Q: What does r²SCAN give for a Zn atom (bonded to 4 O; to 5 O without the defect; 3.46 Å from the defect) at interstitial H (charge -1; as H on metal; nearest metals Ga at 1.6 Å, Zn at 1.7 Å, In at 2.9 Å, Zn at 3.0 Å and Zn at 3.5 Å) in am-InGaZnO4 (remark: such values missed their lab check; a learned potential made the glass; usually not the lowest form at this charge; includes a lasting rearrangement of the glass)?
A: The ⁶⁷Zn quadrupolar coupling constant C_Q is 25.4 MHz and the EFG asymmetry parameter η is 0.67.